crystal  space group  case  expt.  theory  remark  result
LaNi2Al3  P6/mmm  neutral Ni vacancy, 54-atom cell  -  r2SCAN+rVV10  -  density of states within about 0.4 eV of the Fermi level 0.609 states/eV per atom
2H-CuAlO2  P63/mmc  Te substituting for Al, 1 in 8  -  r2SCAN  -  substitution energy 11.7 eV
In3Ga3SeTe5  Cm  -  -  HSE06+D3  -  mean spacing of the layers 7.693 Å
Co5Ge3  P63/mcm  -  -  PBEsol+DMFT  -  largest lasting moment of a d shell in the paramagnet 0.430 μB; largest instantaneous moment of a d shell 1.440 μB
Ca2Ni2Ga3(100) surface  C2/m  13.4 Å film  -  GAM  -  surface energy 0.9 J/m²
potassium ditungstate(010) surface  P21/c  20.6 Å film  -  HSE06  -  surface energy 0.2 J/m²
Sc2Zn3Al(10-10) surface  P63/mmc  13.6 Å film  -  rev-vdW-DF2  doubtful: it includes the strain energy of another functional's geometry  surface energy 1.5 J/m²
zirconium oxide(110) surface  C2/m  9.0 Å film  ZrO2 (monoclinic, P21/c): mean surface energy 1.9 J/m² (surface enthalpy, derived from calorimetric data)  rigid-ion Morse (force field)  -  surface energy 1.5 J/m²
As2S2Se  P21/c  -  -  r2SCAN+D3(BJ)  -  calculated smallest direct gap 1.408 eV
Pd3Al  P4/mbm  -  -  PBEsol  -  density of states within about 0.4 eV of the Fermi level 0.604 states/eV per atom
Au4Cu3In  Fmmm  -  -  r2SCAN  doubtful: the k-mesh, or the interpolation on it, may be too coarse  lattice constant a 5.958 Å; lattice constant b 6.000 Å; lattice constant c 14.11 Å
Mg2Cd2HgSeTe4  C2  -  -  PBEsol  -  hole mass (harmonic mean over directions) 0.224 m_e; shear modulus (Hill average) 13.42 GPa; Young's modulus (Hill average) 36.32 GPa; highest zone-centre vibration of the computed cell 272.2 cm⁻¹; energy of mixing from Cd4HgSeTe4 and Mg4HgSeTe4 in the I-4 structure 1.212 meV/atom; Poisson's ratio (Hill average) 0.353
Nb8In(100) surface  I4/mmm  19.7 Å film  -  PBEsol  -  work function 4.0 eV
MgMoN2  P63/mmc  Fe substituting for Mo, 1 in 8  -  r2SCAN-L  -  substitution energy 3.8 eV
RbLi2BiCl6  R-3  -  -  EV93  doubtful  hole mass (harmonic mean over directions) 4.340 m_e
Sc7CoBr12  R-3  Hf substituting for Sc (next to 5 Br and 1 Co), 7.14% Hf  -  B3LYP  -  calculated gap between filled and empty levels 0.821 eV; net spin moment of the cell 1 μB; largest spin moment on one atom 0.659 μB
InAu2Sb  Pmmn  -  -  PBEsol  -  formation energy -0.2 eV per atom
RuIr3  I4/mmm  substitutional Co on the Ru site, 1 in 8  -  SevenNet-l3i5 (machine-learned potential)  -  substitution energy 0.0 eV
Ti5Pt4NiGe5  Cm  neutral Ti vacancy (site 1 of 5), 45-atom cell  -  r2SCAN  -  largest spin moment on one atom 0.321 μB
In3BiTe4  Pmmn  -  -  HSE06  -  density of states within about 0.4 eV of the Fermi level 0.412 states/eV per atom
Si15C  Cmm2  neutral interstitial Cu atom, 32-atom cell, Si-rich  -  LDA  doubtful: it includes the strain energy of another functional's geometry  formation energy 1.0 eV
Heusler Co2MnGa  Fm-3m  Ni substituting for Co, 1 in 16  -  r2SCAN  -  density of states within about 0.4 eV of the Fermi level 0.710 states/eV per atom; spin polarisation near the Fermi level 10.18 %; net spin moment of the cell 35.76 μB; largest spin moment on one atom 3.093 μB
CaCuBi(010) surface  Pnma  6.9 Å film  -  r2SCAN  -  electron affinity 3.7 eV
MgRuRhSi  F-43m  -  -  PBEsol  -  elastic constant C44 92.36 GPa; Poisson's ratio (Hill average) 0.286; longitudinal speed of sound in a polycrystal 6.507 km/s; transverse speed of sound in a polycrystal 3.564 km/s; elastic Debye temperature 502.8 K
HfFeIrGa(110) surface  F-43m  6.5 Å film  -  MS0  -  density of states within about 0.2 eV of the Fermi level 0.580 states/eV per atom; spin polarisation near the Fermi level -33.22 %; largest spin moment on one atom 2.428 μB
wurtzite GaP  P63mc  Ti substituting for Ga, 1 in 18  -  r2SCAN+rVV10  -  net spin moment of the cell 1 μB; largest spin moment on one atom 0.726 μB
Sc3S2(11-20) surface  R-3m  5.3 Å film  -  HISS  -  calculated band gap 0.0 eV
palladium tetrafluoride  -  nanosheet  -  LDA  -  work function 9.5 eV
BaPd2Sb2  -  (100)-cut slab, about 7 Å thick, with Pt for the outermost Pd  -  optB88-vdW  -  work function 3.9 eV
Cr3Ge  Pm-3n  As substituting for Ge, 1 in 8  -  PBEsol+DMFT  -  largest lasting moment of a d shell in the paramagnet 0.199 μB; largest instantaneous moment of a d shell 1.962 μB
Ni5Pd3B4  Cm  -  -  HSEsol  -  density of states within about 0.4 eV of the Fermi level 0.291 states/eV per atom
Sr5Si2As  I4/mcm  neutral As self-interstitial, 32-atom cell, from the pure elements  -  MS-PBEl  doubtful: it includes the strain energy of another functional's geometry  formation energy -0.6 eV